α-cristobalite SiO2(101) with 4.9 single silanols per nm², adsorbed product of the step O-GaEt2* + O3 → O-GaEt(CH2CH2-OOOH)* (earlier: GaEt3 binds at O-H and loses Et as C2H6), coverage 0.61 per nm²
functional: r2SCAN on r2SCAN+rVV10 geometries
remark: the product may have lower forms
adsorbate-induced vacuum level shift relative to the adsorbate-free surface: 0.07 eV

monoclinic HfO2(-111) hydroxylated to 2.3 bridged and 2.3 terminal OH groups/nm², intact adsorbed 2,2,6,6-tetramethyl-3,5-heptanedione (enol), coverage 0.57 per nm²
functional: r2SCAN on r2SCAN+rVV10 geometries
remark: at best metastable, as a reacted form is lower
adsorbate-induced vacuum level shift relative to the adsorbate-free surface: -0.85 eV

pristine surface of amorphous Al2O3, intact adsorbed EtOH, coverage 0.90 per nm²
functional: r2SCAN on r2SCAN+rVV10 geometries
remark: one small patch, and a learned potential made the glass; at best metastable, as a reacted form is lower
adsorbate-induced vacuum level shift relative to the adsorbate-free surface: -1.08 eV